{"formula": "amorphous SiO2", "case": "Pd on Si's site, mean over sites", "xc": "HSE", "remark": "this method missed its lab check; a learned potential made the glass; HSE06 spreads holes too much in silica", "vertical level position in the gap measured from EV, charge change +1 to 0 [eV]": 1.85, "vertical (Franck–Condon) +1 → 0 transition level below the CBM [eV]": 5.64, "vertical level position in the gap measured from EV, charge change 0 to -1 [eV]": 3.93, "vertical (Franck–Condon) 0 → -1 transition level below the CBM [eV]": 3.56, "vertical level position in the gap measured from EV, charge change -1 to 0 [eV]": 1.81, "vertical (Franck–Condon) -1 → 0 transition level below the CBM [eV]": 5.68}
{"formula": "amorphous InGaZnO4", "case": "La on In's site, mean over sites", "xc": "HSE", "remark": "this method missed its lab check; a learned potential made the glass; only 3 of 6 sites gave a value", "vertical level position in the gap measured from EV, charge change +1 to 0 [eV]": 1.87, "vertical (Franck–Condon) +1 → 0 transition level below the CBM [eV]": 0.90}
{"formula": "amorphous O60Y40", "case": "Mg_i, mean over sites", "xc": "HSE", "remark": "this method missed its lab check; a learned potential made the glass", "vertical level position in the gap measured from EV, charge change 0 to +1 [eV]": 3.04, "vertical (Franck–Condon) 0 → +1 transition level below the CBM [eV]": 2.13}
{"formula": "amorphous O71.43Ta28.57", "case": "Au_Ta, mean over sites", "xc": "HSE", "remark": "this method missed its lab check; a learned potential made the glass", "vertical level position in the gap measured from EV, charge change -4 to -3 [eV]": 1.33, "vertical (Franck–Condon) -4 → -3 transition level below the CBM [eV]": 3.56}
{"formula": "amorphous Zr2Al2O7", "case": "Si on O's site, mean over sites", "xc": "HSE", "remark": "this method missed its lab check; a learned potential made the glass", "vertical level position in the gap measured from EV, charge change +1 to +2 [eV]": 2.68, "vertical (Franck–Condon) +1 → +2 transition level below the CBM [eV]": 2.60, "vertical level position in the gap measured from EV, charge change +1 to 0 [eV]": 4.86, "vertical (Franck–Condon) +1 → 0 transition level below the CBM [eV]": 0.42, "vertical level position in the gap measured from EV, charge change 0 to +1 [eV]": 2.21, "vertical (Franck–Condon) 0 → +1 transition level below the CBM [eV]": 3.06}
{"formula": "amorphous O66.67Ti33.33", "case": "Cu_Ti, mean over sites", "xc": "HSE", "remark": "this method missed its lab check; a learned potential made the glass", "vertical level position in the gap measured from EV, charge change -3 to -2 [eV]": 2.39, "vertical (Franck–Condon) -3 → -2 transition level below the CBM [eV]": 1.85}
{"formula": "amorphous O66.67Zr33.33", "case": "Al_Zr, mean over sites", "xc": "HSE", "remark": "this method missed its lab check; a learned potential made the glass", "vertical level position in the gap measured from EV, charge change 0 to -1 [eV]": 2.84, "vertical (Franck–Condon) 0 → -1 transition level below the CBM [eV]": 2.41}
{"formula": "amorphous Ge33.33O66.67", "case": "N_i, mean over sites", "xc": "HSE", "remark": "this method missed its lab check; a learned potential made the glass", "vertical level position in the gap measured from EV, charge change -2 to -1 [eV]": 2.06, "vertical (Franck–Condon) -2 → -1 transition level below the CBM [eV]": 3.16}